Task: estimate the r2SCAN meta-GGA result for Ba2SrSn2O7 in #139.
Answer: elastic constant (C11) 241 GPa, elastic constant (C12) 69.7 GPa, elastic constant (C13) 75.0 GPa, elastic constant (C33) 224 GPa, elastic constant (C44) 55.3 GPa and elastic constant (C66) 79.4 GPa

Task: estimate the r2SCAN meta-GGA result for Ag2VO2(AsO4) in P-1.
Answer: elastic constant (C45) -6.8 GPa, elastic constant (C46) 5.9 GPa and elastic constant (C56) -5.0 GPa